Formula & Space group & Method & Largest sphere-integrated spin magnetic moment [μB] \\
\hline
AlNiU & P$\bar{6}$2m & r2SCAN meta-GGA & 1.95 \\